SrAgScTe3 (Pnma), Sc vacancy, in the growth that favours it most / r2SCAN+rVV10 with HSE06 band edges (remark: further charges may be stable) / energy of defect formation with the Fermi level at the gap centre 0.95 eV